First-principles data

| compound | symmetry | method | calculated smallest direct gap [eV] |
|---|---|---|---|
| tetragonal CuBiO4 | I-4 | HSE | 1.976 |